Simulation summary

Mo(110), with half a layer of O in threefold hollows (2×1), surface Mo atom (bonded to O and 10 Mo, and to O of the adsorbate; 1.0 Å below the adsorbate-free surface's top heavy atom) beside reacted Hf(OtBu)4 (split into C12H27HfO3 (on O) and C4H9O (on Mo)), coverage 0.55 per nm² | PBEsol ΔSCF on r²SCAN+rVV10 geometries (remark: its lab check passed, but had no case like this; other products may be lower) | Mo 3d5/2 BE (vs. EF, one-point calibration to experiment): 228.22 eV | Mo 3d5/2 binding energy shift relative to the substrate peak: 0.33 eV